Calculated properties

According to HSE06, Zr on Si's site next to Zr on Si's site in alpha-quartz SiO2 (P3221) (charge +1, spin 1/2, about C1 symmetry, nucleus: Si with 4 O at 1.59 to 1.63 Å, 3.5 Å from the atom with the most spin) has a spin density integrated over the atom's Voronoi cell of 0.000 electrons and an atomic d spin population ρd (PAW sphere) of 0.001 electrons.
According to rev-vdW-DF2, the band of the rock of CH3 bonded to Si (mixed with the antisymmetric Si-C stretch of CH3 bonded to Si; the 3rd highest in wavenumber of 3 such; 2 modes per cell) at the reacting site before the step O-SiMe3* + AlMe3 → O-AlMe2* + SiMe4 (earlier: SiMe3(NMe2) binds at O-H and loses NMe2 as HNMe2) on hydroxylated α-Al2O3(0001) surface with 15.3 bridging OH groups per nm² (cell area 1.4 nm²) (remark: not checked against measurements) has an IR intensity per cell with the field normal to the surface of 20 km/mol.
According to HSE06, a Si dangling bond (backed by one Ge, one O and one Si) near the interface of HfO2/SiO2 on Si0.5Ge0.5(001) strained to Si (0.4 Å into the Si0.5Ge0.5 from interface 4, the lower (001) face of Si0.5Ge0.5 against SiO2, total charge 0, reaction: Si-H + H2O → Si-OH + H2) (remark: one path at one site in one model; the molecule starts bonded to another atom; the products have a lower arrangement; not checked against measurements) has a reaction energy (negative = exothermic) of 0.98 eV.
At the r2SCAN level, O_i near the a-Al2O3/bixbyite In2O3(001) interface (2.7 Å into the amorphous Al2O3 from interface 2, bonded to 1 Al + 1 In + 1 O at charge +2, bonded to 3 Al at charge -2) (remark: one site in one model; the defect moves or rebonds away from this site; not converged with the cell's size; its depth differs with its charge; the same calculation in HSE06 missed its lab check) shows a U_eff (q = -1) of 0.13 eV.
According to r²SCAN ΔSCF on r²SCAN+rVV10 geometries, a C atom (in CH3; bonded to 3 H, and to Ge of the surface) of reacted InMe3 (split into CH3In (on Ge and Si), CH3 (on Ge) and CH3 (on Si)) on clean p(2×2)-reconstructed Si0.5Ge0.5(100) surface with asymmetric dimers (coverage = 0.82/nm2) (remark: its lab check passed, but had no case like this; one random arrangement of the alloy; other products may be lower) has a BE(C 1s) relative to E_vac of the surface prior to adsorption (single-line experimental calibration) of 289.02 eV.
At the HISS level, near-interfacial C-site Si in the SiO2/4H-SiC(11-20) system (4-fold Si-coordinated site in 4H-SiC, 2.0 Å away from interface 1) (remark: one site in one model; includes a wider rearrangement of the stack; the same calculation in HSE06 missed its lab check) shows a thermodynamic transition level ε(+2/+1) relative to the 4H-SiC valence band maximum of 0.95 eV, a thermodynamic transition level ε(+1/0) relative to the 4H-SiC valence band maximum of 1.03 eV and a thermodynamic transition level ε(0/-1) relative to the 4H-SiC valence band maximum of 3.64 eV.
According to optB88-vdW//rev-vdW-DF2, the elementary reaction AlH2(Cp)* → AlH(Cp)* + H* at the Al/Ru-terminated (110) face of RuAl (remark: this method puts whole depositions too far uphill; an adsorbate's ring lies on the surface, and has nearly left its metal) has a ΔrE for separately adsorbed species of 0.10 eV.
According to HSE06 on r²SCAN geometries, an O atom (bonded to 2 Ga at 1.76 to 1.77 Å) in amorphous In-Ga mixed oxide with a molar In-to-Ga ratio of 1:2 (melt-quench model no. 7, without defects) (remark: such values missed their lab check; a learned potential made the glass) has a C_Q(¹⁷O) of -7.25 MHz.
According to DD-PBE0 on HSE06 geometries, vanadium substituting for Hf in monoclinic hafnium oxide (charge -1, spin 1, about C1 symmetry, nucleus: V with 7 O at 2.02 to 2.30 Å, part of the defect and with the most spin) (remark: transition-metal guests' couplings missed their lab check; the orbital term is left out, and may be large) has a Fermi contact contribution to the ⁵¹V hyperfine coupling of -141 MHz and a b(⁵¹V) (A∥ = a + 2b) of 22.3 MHz.
According to r²SCAN molecular dynamics, the recoil ejection of Si from the surface of Si(111), with one H on each top Si atom, then modified (added HCl: 2.6 per nm²) (kick along the outward normal to the Si atom and not to its ligands, which has 1 Si-Si and 3 Si-Cl bonds to the surface or its ligands and lies 0.82 Å below the highest atom, 1.15 nm² cell at 0 K, one trajectory after a recoil of 4.707 eV, the departing fragment being the kicked atoms with any ligands that hung on them, less any that have broken away) has a rise of the departing fragment at 49.21 fs of 0.51 Å.
According to r²SCAN+rVV10//rev-vdW-DF2, the reaction Rh(hfac)(CO)2(g) + 1/2 N2H4(g) → Rh(s) + 2 CF3CHO(g) + HCN(g) + 2 CO(g) (hfac: hexafluoroacetylacetonate) (remark: this method missed its lab check, putting depositions too far uphill) has an electronic energy change of the reaction, ΔE of 3.63 eV, a reaction Gibbs energy at 200 °C with all gaseous species at partial pressures of 1 bar of 0.49 eV, a reaction Gibbs energy at 300 °C with all gaseous species at partial pressures of 1 bar of -0.10 eV and a reaction Gibbs energy at 400 °C with all gaseous species at partial pressures of 1 bar of -0.67 eV.
At the r2SCAN level, an extra Rh atom in amorphous Ta3N5 (charge +3, mean over cells) (remark: not checked against measurements; a learned potential made the glass; charge or spin leaves the guest in some cells; a lower path may be missing) shows a diffusion barrier for 10 Å of travel starting at the global-minimum site of 3.00 eV.
At the HSE06-D3(BJ)//r²SCAN+rVV10 level, the etch step (*Ge)2(*GeF)GeF + H2O(g) → (*Ge)2(*GeF)Ge(OH) + HF(g) (H2O replacing F) on dimerized Ge(100)-(2×1) with one terminal Ge-F bond per dimer atom (1.28 nm² surface cell) (remark: not checked against measurements) shows an energy change on adsorption of the intact reactant (negative if bound) of -0.63 eV, a reaction energy from separated reactants to separated products of 0.11 eV, a relative energy of the adsorbed product state (separated reactants = 0) of -0.42 eV and an energy required to desorb the volatile reaction product of 0.53 eV.
At the HSE06 level, interstitial H near the interface of HfSiO4 on Si(001) (0.2 Å into the amorphous HfSiO4 from interface 1, the upper (001) face of Si against HfSiO4, bonded to 1 Hf + 1 Si at charge +1, bonded to 1 Si at charge -1, Fermi level at the VBM of Si, against H2 molecules) (remark: one site in one model; its rebonding leaves an atom further out short of a bond; not checked against measurements) shows a formation energy of the defect with charge q = 0 of 1.14 eV.
At the DD-r²SCAN level, the point defect V_{O} in ceria (CeO2) (No. 225) (N↑ − N↓ equivalent to 1 μB at q = +1 and 2 μB at q = 0) (remark: from an extrapolated curve; such values missed their lab check) shows an E(q = 0, Req of q = +1) − E(q = 0, Req of q = 0) of 0.51 eV and an electron–phonon coupling strength (Huang–Rhys factor) in charge state 0, from the geometry of charge state +1 of 9.5.
According to HSE06, Sn on Cd's site in Mg3CdTe4 (P-43m) (an ordered alloy) has a no-phonon line energy for electron trapping by the defect in charge state +1 of 1.51 eV, a relaxation energy for electron capture in charge state +1 of 0.40 eV, an average phonon energy ⟨ħω⟩ for electron trapping at a defect of charge +1 of 21 meV, a lower-bound estimate of the Huang–Rhys parameter S for electron trapping in charge state +1 of 19.0, a classical activation energy for non-radiative electron capture by a centre of charge +1 of 0.77 eV and a luminescence band maximum for radiative capture of an electron by the defect with charge +1 of 1.11 eV.
According to HSE06, wz-ZnO:Li,Ga with 16.7% Li and 16.7% Ga as percentages of all cation sites (no applied stress, one SQS realization with cell contents Zn32Li8Ga8O48, uniformly poled (one domain)) (remark: the same calculation in r2SCAN+rVV10 missed its lab check) has a d33 of 10.7 pm/V, a d31 of -4.8 pm/V, a d15 of -9.5 pm/V and a d33,f piezo coefficient of a clamped thin film (c-axis direction) of 6.36 pm/V.
At the r2SCAN level, Ge diffusing interstitially in ZrSiO4 (zirconium silicate) (No. 141) (path: the lowest for long-range travel along one line, charge +4) (remark: depends on the cell's size; not checked against measurements) shows a migration energy of 1.18 eV.
At the ωB97M-V//ωB97X-D3(BJ) level, the SiHCl2OH···H2O precursor complex on the gas-phase protolysis pathway to SiHCl(OH)2 + HCl (calculated as a singlet) (remark: not checked against measurements) shows a 298 K enthalpy referenced to the isolated reactants of -29.1 kJ/mol.
According to LDA, polar orthorhombic (Pca21) HfO2 with Mg on 3.12% of the cation sites, compensating vacancies on 1.56% of the O sites and uncompensated vacancies on 1.56% of the O sites (stress-free, one quasi-random Hf31MgO62 cell, single domain, axis 1 the long one and 3 along the polarization as counted from fluorite) (remark: not checked against measurements) has a d33 of -2.7 pm/V, a d31 of -0.9 pm/V, a d32 of -1.8 pm/V, a d15 of -1.4 pm/V, a d24 of 8.4 pm/V and a d33,f piezo coefficient of a clamped thin film (c-axis direction) of -3.69 pm/V.
At the HSE06 level, the point defect Zr_{Nb} in ferroelectric lithium niobate (atoms exchanged with reservoirs of the pure elements) (remark: a hybrid suits this metal reservoir poorly; not checked against measurements) shows a formation energy at the VBM for charge state +1 of -0.62 eV.
According to dielectric-dependent r²SCAN hybrid on r²SCAN geometries, Nb on Si's site at the Si core of the basal 90° Shockley partial in SiC (P63mc) (4H polytype, Burgers vector 1/3⟨1-100⟩, line along ⟨11-20⟩, glide plane (0001), core structure: glide set, with the double-period reconstruction, one defect per 12.3 Å of line) (remark: the same calculation in r2SCAN missed its lab check in Si) has a defect–dislocation binding energy for q = +1, positive for attraction of 1.05 eV.
According to r²SCAN ΔSCF, V_{Ge}–V_{O} in α-quartz germanium dioxide (charge -2, atom: Ge with 5 O at 1.81 to 1.93 Å, 2.2 Å from the defect) (remark: such values missed their lab check; an unsure alignment) has a Ge 2p binding energy shift with respect to the pristine bulk of -1.07 eV and an initial-state contribution to the Ge 2p core-level shift relative to the perfect crystal of -0.91 eV.
According to r2SCAN, an O atom (bonded to 3 In and 1 Ga; 3.98 Å from the defect) at an O vacancy (charge +2; the missing O was bonded to 3 In and 1 Ga; nearest metals In at 2.0 Å, In at 2.2 Å, Ga at 2.4 Å, In at 2.8 Å and Zn at 3.6 Å) in a-InGaZnO4 (low density, 4.75 g/cc) (remark: not checked against measurements; a learned potential made the glass; includes a lasting rearrangement of the glass; without the cell's charged background, about 0.2 eV higher per unit of positive charge; with the core hole its sign may differ) has an O 1s binding energy shift in the initial-state approximation, relative to the O mean in the pristine film of 0.31 eV and a defect-induced initial-state shift in the O 1s binding energy of the same atom of 0.61 eV.
According to DLPNO-CCSD(T)/CBS//B3LYP-D4 plus ωB97M-V/SMD solvation, aqueous Si-Ge scission with HF2⁻ as the etching species (SiH2(GeH3)-GeH3 cluster for SiGe) (no added explicit water, 1 mol L⁻¹ etchant, associative reaction path) (remark: this method missed its lab check; with so few waters the separated reactants lie too high, so the etchant seems too reactive) has a G_rel of the product complex (25 °C, reference: infinitely separated reactants) of -59.1 kJ/mol.
According to HSE06, Cl_{O}–Ta_{Zr} in monoclinic zirconia (No. 14) (minimum-energy configuration at every charge state) (remark: not checked against measurements) has a lowest principal value of the force dipole tensor at defect charge q = -2, Fermi level at the top of the valence band (positive when it dilates the crystal) of -1.1 eV, an elastic dipole P_mid (intermediate eigenvalue, positive for outward expansion of the crystal), charge -2, EF = VBM of 13.4 eV and a P1 in the -2 charge state for EF = Ev (elastic dipole principal values ordered P1 ≥ P2 ≥ P3, positive for dilatation of the crystal) of 27.7 eV.
According to TASK on r²SCAN+rVV10 geometries, an MFM capacitor at V = 0 (film: Pca21 Hf0.5Zr0.5O2 (001), both electrodes: TiN (111) with Ti termination) (8 cation planes thick, ordered alloy, rock-salt TiN strained to fit the film, abrupt single-domain model, polarization counted from cubic fluorite, with W in place of all the outermost cations and 1 O added for each outermost cation at its top interface, polarized toward the top interface) (remark: the same calculation in HSE06 missed its lab check; sensitive to spin) has an electron barrier Φe at the interface with negative bound polarization charge of 1.35 eV, a conduction-band offset from the electrode Fermi level (P toward the interface) of 2.61 eV, a p-type Schottky barrier with polarisation pointing away from the interface of 4.06 eV and a p-type Schottky barrier with polarisation pointing towards the interface of 2.79 eV.
According to harmonic transition-state theory on rev-vdW-DF2, the reaction Ti(N(CH3)2)3(Cp)* → Ti(CH3NCH2)(N(CH3)2)2(Cp)* + H* on Si-terminated C54-TiSi2(111) precovered with 13.2 H per nm² (1.82 nm² cell) (remark: this method missed its lab check on clean surfaces' barriers; the layer has a lower arrangement that the search missed; the surface itself rearranges; counts from the reactant's rearranged layer; the top may be too high, as its layer is in a higher form than the reactant's; the search may have missed a lower arrangement of the layer; may include a further rebuilding of the surface; no saddle, and the path may rise further; may be too fast, as any rise to the separated fragments isn't counted) has a log10 of the probability of reaction per impinging gas molecule at 300 °C, provided the layer does not block it of -9.8.
At the r²SCAN on HSE06 geometries level, the point defect Sr_{Al} in AlN (aluminum nitride) (charge +1, spin 1, about Cs symmetry, nucleus: N with 4 Al at 1.85 to 1.90 Å, 2.78 Å from the atom with the most spin, mean of 2 alike) shows a spin density integrated over the atom's Voronoi cell of 0.058 electrons.
At the BEEF-vdW + harmonic transition-state theory on rescaled rev-vdW-DF2 geometries and vibrations level, inward diffusion of F at the Mo/Si-terminated tetragonal MoSi2(110) surface (the most weakly bound atom of an adsorbed layer of 5.6 F atoms/nm² (3 per cell), with the others left on the surface, from its most stable site on the surface to that 2.15 to 4.3 Å deep) (remark: not checked against measurements; a lower route may have been missed; rough, as the saddle is mainly a motion of other atoms; the saddle leads to a state with a displaced host atom) shows a decimal logarithm of the rate constant k in reciprocal seconds at 200 °C of -44.3, a decimal logarithm of the rate constant k in reciprocal seconds at 300 °C of -34.5 and a decimal logarithm of the rate constant k in reciprocal seconds at 400 °C of -27.6.
At the r2SCAN level, GeTe (R3m) (polar rhombohedral structure, in tension along [2-1-10], other stresses relaxed) (remark: not checked against measurements; approximate; only a few wavevectors were tested) shows a true stress at the onset of the first instability (elastic) of 1.91 GPa and a relative elongation ΔL/L0 at the first loss of stability of 2.9 %.
According to rev-vdW-DF2//r²SCAN+rVV10, the reaction Ba* + F* + Ga(NMe2)3(g) → Ba(NMe2)* + GaF(NMe2)2(g) at a top Ba atom (originally bonded to 7 F) on BaF2 surface with (111) orientation (1.48 nm² surface cell) (remark: not checked against measurements) has a reaction energy of the ligand's uptake of 1.50 eV.